Task: estimate the PBEsol on HSE06 geometries result for a pair made of a Ga-for-Ge substitution and an Al-for-Ge substitution in argutite (germanium(IV) oxide) (charge -1, spin 1/2, about Cs symmetry, nucleus: Ge with 6 O at 1.86 to 1.93 Å, 3.32 Å from the atom with the most spin).
Answer: C_Q(⁷³Ge) -20.7 MHz and local spin population from Voronoi analysis -0.001 electrons